detachment of the CH₂CHCHCHCHCH ring from Ru(cyclo[CH₂CHCHCHCHCH])(CO)₃* on Ru(0001), with the ring and Ru(CO)₃ both remaining adsorbed / rev-vdW-DF2 (remark: this method missed its lab check; the saddle is mainly another motion than the bond's breaking) / ETS − EIS, with the adsorbed reactant as initial state: 0.12 eV
H₂(a) → 2 H(a) over Mo(110) predosed with F to 7.1 atoms/nm², 1.12 nm² of surface per periodic cell / RPBE//rev-vdW-DF2 (remark: the layer rearranges into a higher form than its reference, and a lower one may exist; the saddle has no imaginary mode on a rigid slab; the saddle is mainly another motion than the bond's breaking; the reactant is unbound in this method, so this means little) / ETS − EIS, with the adsorbed reactant as initial state: 0.17 eV
CHCHCO(a) → CCHCO(a) + H(a) on the Ni(111) facet / rev-vdW-DF2 (remark: this method missed its lab check) / ETS − EIS, with the adsorbed reactant as initial state: 0.67 eV
reaction Ir(acac)3* → Ir(CH3C(O)CC(CH3)O)(acac)2* + H* on Ir(111) precovered with 7.4 Si per nm², 1.61 nm² cell, acac: acetylacetonate / r2SCAN+rVV10//rev-vdW-DF2 (remark: the same calculation in rev-vdW-DF2 missed its lab check on clean surfaces' barriers) / ETS − EIS, with the adsorbed reactant as initial state: 0.88 eV / apparent activation energy relative to the gas-phase reactant: -1.87 eV / ΔEa,app (covered − clean), with gas-phase reference states: 0.69 eV
direct dissociation of SiC* to adsorbed C and adsorbed Si over Rh(111) / rev-vdW-DF2 (remark: this method missed its lab check) / ETS − EIS, with the adsorbed reactant as initial state: 0.20 eV
SiH₂N(CH₃)₂(a) → SiHN(CH₃)₂(a) + H(a) step on the C49-TiSi₂(021) slab terminated by Si (bulk cell with a < c < b) / optB88-vdW//rev-vdW-DF2 (remark: the same calculation in rev-vdW-DF2 missed its lab check) / ETS − EIS, with the adsorbed reactant as initial state: 0.33 eV
the reaction SiClOH* → OH* + SiCl* on Si-terminated tetragonal MoSi2(112) / RPBE//rev-vdW-DF2 (remark: the surface itself rearranges) / ETS − EIS, with the adsorbed reactant as initial state: 0.47 eV
reaction Pt(CH2)(CH3)(cod)* → Pt(CH3)(cod)* + CH2* on Si-terminated PtSi(011) (axes b < a < c), cod: 1,5-cyclooctadiene / RPBE//rev-vdW-DF2 / ETS − EIS, with the adsorbed reactant as initial state: 0.85 eV